DFT results

trigonal Zn₅MgSeTe₅ (space group P3m1, No. 156), Sb replacing Mg (Sb_Mg), sublattice concentration 1/4 by HSE → computed widest band gap in the vicinity of the Fermi level 0.965 eV, computed occupied-unoccupied gap 0.049 eV, total spin moment ms of the cell 1 μB, maximum spin magnetic moment on a single atom 0.451 μB
Be12Mo (space group I4/mmm), neutral Be vacancy (10-fold site), 52-atom cell by r²SCAN → near-Fermi-level density of states (DOS, window half-width ≈ 0.4 eV) 0.166 states/eV per atom